With rev-vdW-DF2, we obtain for CH₃NC(CH₂)NCH₂/NiSi₂(111) (Si-terminated) a sum of net atomic Bader charges over the adsorbate of -1.86 e, a work function shift on adsorption at 1 adsorbate per 1.15 nm² of -0.40 eV and an upper end of the adsorbate's harmonic vibrational spectrum of 3001 cm^-1.

With HSE06 on r2SCAN geometries, we obtain for an In atom (bonded to 5 O and 1 H; to 5 O without the defect; 1.92 Å from the defect) at interstitial H (charge -1; as H on metal; nearest metals Ga at 1.6 Å, In at 1.9 Å, Ga at 2.7 Å, In at 2.9 Å and Ga at 3.0 Å) in amorphous oxide of In and Ga in the atomic ratio 1:1 (remark: such values missed their lab check, which had only other elements; a learned potential made the glass; usually not the lowest form at this charge) a ¹¹⁵In NQCC (C_Q) of -288 MHz.

Calculations on a C atom (in C2H5Zn; bonded to 2 H, C and Zn) of the adsorbed product of the step ZnEt2 → ZnEt* + Et* on clean (111) surface of rhodium (coverage 1.01 per nm²) with PBEsol ΔSCF on r2SCAN+rVV10 geometries (remark: its lab check passed, but had no case like this; the product may have lower forms) yield a C 1s binding energy (referenced to the Fermi level, calibrated to one measured line) of 283.01 eV.

Calculations on the Si–Si oxidation reaction between the HO₂⁻ anion and the Si(OH)₃–SiH₃ molecular cluster model of silicon in water (2 further explicit waters, etchant at 1 mol/L, multistep oxidation) with ωB97M-V/C-PCM//B3LYP-D4 (remark: this method missed its lab check) yield a Gibbs free energy of activation ΔG‡ at 25 °C for the greatest climb from the reactants or any previously reached minimum of 28.4 kJ/mol and a log10 of the Eyring rate constant per bond (s⁻¹) at 25 °C and 1 M etchant of 7.8.

Calculations on gaseous Mo(OH) (name: hydroxomolybdenum) with binary-encounter-Bethe (BEB) theory on Hartree-Fock orbitals with an ωB97M-V threshold (remark: not checked against measurements; Hartree-Fock's electronic state may differ from DFT's) yield a total EI cross section (50 eV) of 7.15 Å², a total EI cross section (70 eV) of 7.44 Å², a total EI cross section (100 eV) of 7.24 Å², a total EI cross section (200 eV) of 5.85 Å², a total EI cross section (500 eV) of 3.52 Å² and a total EI cross section (1000 eV) of 2.15 Å².

With PBE0-D3(BJ)/SMD//B3LYP-D4, we obtain for the cleavage of the Ge–O bond by aqueous OH⁻ in the GeCl(OH)₂-OGeH₃ cluster model of GeO₂ (3 further explicit waters, etchant at 1 mol/L, associative path) (remark: this method missed its lab check; the change with temperature is unreliable) a log10 of the Eyring rate constant per bond (s⁻¹) at 80 °C and 1 M etchant of 4.5.

Calculations on the aqueous cleavage of the Si-N bond of Si(NHSiH3)(OSiH3)(OH)-NHSiH3 (a cluster model of silicon oxynitride) by F⁻ (3 further explicit waters, etchant at 1 mol/L, associative path) with PBE0-D3(BJ)/SMD//B3LYP-D4 (remark: this method missed its lab check; ωB97M-V's Si-N barriers are far below those from measured etch rates) yield a Gibbs free energy of activation ΔG‡ at 25 °C for the greatest climb from the reactants or any previously reached minimum of 65.7 kJ/mol and a log10 of the Eyring rate constant per bond (s⁻¹) at 25 °C and 1 M etchant of 1.3.

Calculations on the electron-induced dipolar dissociation of gaseous WF₄(OH) into WF₄⁺ and OH⁻ with r2SCAN-D4//ωB97X-D3(BJ) (remark: not checked against measurements) yield a thermodynamic threshold energy at 0 K of 11.21 eV.

Calculations on B in place of one Si atom 3.1 Å below the Ni-terminated δ-Ni2Si(100) surface (axes b < a < c) with r2SCAN+rVV10 on rescaled rev-vdW-DF2 geometries (remark: the same calculation in rev-vdW-DF2 missed its lab check on pure metals; the clean slab may be magnetic) yield a formation energy of substitutional B at the Si site relative to BH₃(g) − 3/2 H₂(g) and Si(s) of 0.35 eV.

Calculations on the hcp Ru(0001) / fluorite PtAl2(110) junction (listed from the bottom up, matched at 15:4 surface cells, strained by up to 1.5%, close-packed rows parallel) with DFT-r2SCAN (remark: this method missed its lab check; an idealized interface; a lower structure may exist) yield an adhesion work of PtAl₂ atop Ru of 3.87 J/m2.

With LDA on r2SCAN geometries, we obtain for slip by 1/2[1-10] on (111) in zinc telluride (#216) (in the shuffle set, under 2% tensile biaxial strain in the plane) (remark: not checked against measurements) an unstable stacking fault energy γ_usf with relaxation only normal to the slip plane of 791 mJ/m².

Calculations on gallium-site iron next to a nitrogen-site vacancy in gallium(III) nitride (charge 0, spin 2, about Cs symmetry, nucleus: N with 3 Ga at 1.92 to 1.95 Å and 1 Fe at 1.99 Å, 1.99 Å from the atom with the most spin) with r2SCAN on HSE06 geometries (remark: in a test radical the isotropic part was over 25% off the all-electron value) yield an isotropic hyperfine parameter A_iso of ¹⁴N of 4.63 MHz and a ¹⁴N anisotropic hyperfine constant b (A∥ = a + 2b) of 0.64 MHz.

With optB88-vdW//PBE0-D3(BJ), we obtain for the gas-phase reaction Ti(N(CH3)2)3Cp → Ti(N(CH3)2)3 + Cp (remark: not checked against measurements) a ΔH_rxn at 298 K of 340.3 kJ/mol.

Calculations on Sn on Si's site next to a vacancy of O in alpha-quartz SiO2 (P3221) (net spin 0 μB at charge 0 and 1 μB at charge -1) with DFT-r2SCAN (remark: such energies were too low in their lab check) yield a vertical photoionization energy for electron emission from charge state -1 of 2.77 eV and a vertical luminescence energy for valence-band hole capture, initial defect charge -1 of 3.84 eV.

Calculations on BuOH adsorbed on amorphous HfO2 with 6.7 OH per nm² (coverage 0.84 per nm², intact) with ωB97M-V//r2SCAN+rVV10 (remark: not checked against measurements; one small patch, and a learned potential made the glass) yield an adsorption energy, defined as E(adsorbate/surface) − E(surface) − E(free adsorbate) of -1.46 eV.

With LAK on r2SCAN geometries, we obtain for an O atom (neighbours Zn at 2.05 Å (which has 5 O), In at 2.17 Å (4 O), In at 2.22 Å (4 O), In at 2.23 Å (5 O); 1.99 Å from the defect) at an O vacancy (charge +1; the missing O was bonded to 2 In and 1 Zn; nearest metals In at 1.6 Å, Zn at 2.1 Å, In at 2.5 Å, In at 2.6 Å and Zn at 2.7 Å) in amorphous oxide of In and Zn in the atomic ratio 5:1 (remark: not checked against measurements; a learned potential made the glass; it may ionize in a larger cell; this form is never the stable one in HSE06) an isotropic ¹⁷O hyperfine constant a_iso of -90.0 MHz, a ¹⁷O hyperfine principal value (smallest in magnitude) of -75.0 MHz, a ¹⁷O hyperfine principal value (intermediate in magnitude) of -76.0 MHz and a principal ¹⁷O HFCC (largest in magnitude) of -120 MHz.

Calculations on SiF(SiH₃)₃ + H₂O → SiF(OH)(SiH₃)₂ + SiH₄ (in water) (undissociated molecules at 1 mol/L in pure water, no explicit solvent) with ωB97M-V/SMD//B3LYP-D4 (remark: checked against only a few measurements) yield a free-energy change ΔG from reactants to products at 25 °C of -101.8 kJ/mol and an electronic reaction energy of -86.4 kJ/mol.

Calculations on an isolated neutral H–Kr atom pair (lowest electronic state found, relative to the separate atoms) with scalar-relativistic MP2 (remark: not checked against measurements) yield an energy relative to the separated atoms at R = 2 Å of 0.552 eV, an energy relative to the separated atoms at R = 2.2 Å of 0.310 eV, an energy relative to the separated atoms at R = 2.4 Å of 0.167 eV and an energy relative to the separated atoms at R = 2.6 Å of 0.085 eV.

Calculations on an O atom (neighbours Ga at 1.90 Å (which has 4 O), Ga at 1.92 Å (4 O), Zn at 1.98 Å (4 O), In at 2.39 Å (6 O)) in a-InGaZnO₄ (cooling rate 3 K/ps) (defect-free, quenched sample 8) with r2SCAN ΔSCF (remark: not checked against measurements; a learned potential made the glass) yield an O 1s BE shift vs. mean O BE of the defect-free film of 0.88 eV.

With PBE0-D3(BJ), we obtain for gaseous TaF4(NHtBu) an electric dipole moment of 3.57 D, an E_HOMO of -8.15 eV, a theoretical frontier orbital energy gap of 6.05 eV, a zero-point vibrational energy of 386.3 kJ/mol, a S°_298 of 477 J/(mol K) and a harmonic frequency of the strongest IR band of 678 cm^-1.

With DFT-HSE06, we obtain for wurtzite Ga0.75Sc0.25N with Gd on 8.33% of the cation sites (stress-free, one quasi-random Ga32Sc12Gd4N48 cell) (remark: not checked against measurements) an ε⊥(0) relative to c at fixed strain of 10.63 and a static k value along c at fixed strain of 13.54.

With binary-encounter-Bethe (BEB) theory on Hartree-Fock orbitals with an ωB97M-V threshold, we obtain for gaseous HfCl3(NMe2) (name: trichloro(dimethylamido)hafnium) (remark: not checked against measurements; Hartree-Fock's electronic state may differ from DFT's) a maximum of the total ionization cross section σ_ion(E) for electron collisions of 19.8 Å² and an electron energy at the ionization cross section maximum of 74 eV.

Calculations on rutile TiO2 with 2 Ga for Ti and 1 O vacancy in 12 formula units (lowest arrangement found, stress-free, space group Pmm2) with r2SCAN+rVV10 (remark: not checked against measurements) yield a fractional contribution of oxygen to the valence band edge of 0.98, a fractional contribution of titanium to the conduction band edge of 0.86, a fractional contribution of gallium to the conduction band edge of 0.08 and a fractional contribution of oxygen to the conduction band edge of 0.06.

With scalar-relativistic r2SCAN, we obtain for an isolated pair of neutral Lu and Au atoms (lowest electronic state found, spin-unrestricted) a mean-square total spin ⟨S²⟩ at a distance of 1 Å of 2.02, a mean-square total spin ⟨S²⟩ at a distance of 1.1 Å of 2.01, a mean-square total spin ⟨S²⟩ at a distance of 1.2 Å of 2.01, a mean-square total spin ⟨S²⟩ at a distance of 1.3 Å of 2.01, a mean-square total spin ⟨S²⟩ at a distance of 1.4 Å of 2.01 and a mean-square total spin ⟨S²⟩ at a distance of 1.5 Å of 2.01.

With LAK + Boltzmann transport with a constant mean free path, we obtain for HgPt₂Se₃ (#164) (r2SCAN structure) (remark: the same calculation in r2SCAN missed its lab check) a nH(295 K) from the magnitude of the mean Hall coefficient of 0.187 ×10²² cm⁻³ and a ratio of Hall mobility to mean free path (in nm) at 295 K of 3.51 cm²/Vs.

With optB88-vdW on rev-vdW-DF2 geometries, we obtain for an ordered monolayer of the phosphonic acid C10H6F17O3P (R-PO(OH)2 → RPO3* + H2, R = 1H,1H,2H,2H-perfluorodecyl) on (111) face of bare copper (2.6 molecules per nm², 1 per cell) (remark: not checked against measurements) a grafting energy per molecule from the vapour onto the ungrafted surface (favourable when negative) of -1.63 eV.

With r2SCAN+rVV10, we obtain for one H2O molecule in Si₃₆O₇₅H₆ model of amorphous SiO₂ with a 1:6 OH-to-Si ratio (at one cell's bottleneck, in a ring of 7 Si and 7 O atoms, centred 2.04 Å from the nearest atom of the undisturbed glass, closest contact H to O 1.97 Å, at the transition state) (remark: the glass is a bond-switching model) a net Bader charge on the molecule of 0.00 e, a maximum intramolecular bond distance of 0.968 Å, a maximum displacement d_max of any glass atom of 0.55 Å and an E_strain (glass) of 0.39 eV.

With ωB97M(2)//PBE0-D3(BJ), we obtain for the gas-phase reaction AsH2(NEt2) → AsH3 + EtN=CHMe (remark: not checked against measurements) a heat of reaction at 298 K (ΔH, negative if exothermic) of 39.6 kJ/mol.

With DFT-HSE06, we obtain for interstitial Pd in cubic Y2O3 (Ia-3) (remark: a further charge may be stable; a lower state may be missing; this method missed its lab check) a maximum stable charge state of 4 e.

With CCSD(T)//ωB97X-D3(BJ), we obtain for the gas-phase ion-pair formation e⁻ + IrMeF3 → IrF3⁻ + CH3⁺ + e⁻ (remark: not checked against measurements; a ground state's spin is unsure) a thermodynamic threshold energy at 0 K of 8.91 eV.

With RPBE//r2SCAN+rVV10, we obtain for the etch reaction 1/2 Cu2O(s) + Htfac(g) → Cu(tfac)(g) + 0.5 H2O(g) (tfac = trifluoroacetylacetonate) of bulk Cu₂O crystal (Pn-3m) (remark: only r2SCAN+rVV10 has a lab check's verdict) an overall reaction energy, normalized per atom removed of 1.20 eV.

With r2SCAN+rVV10, we obtain for a free-standing (001) slab of tetragonal (P42/nmc) Hf₀.₅Zr₀.₅O₂ with 6 cation layers (indexed on a 3.6 × 3.6 × 5.2 Å cell, Hf and Zr in alternate planes, with 2 HF taken up on each face per 26 Å² cell) (remark: not checked against measurements) an E_rel of the parent crystal (reference: bulk monoclinic P21/c) of 94.5 meV per cation.